Q: What does rev-vdW-DF2 give for montroydite (mercury(II) oxide)?
A: The total energy with respect to the P3221 structure is -1.17 meV atom⁻¹.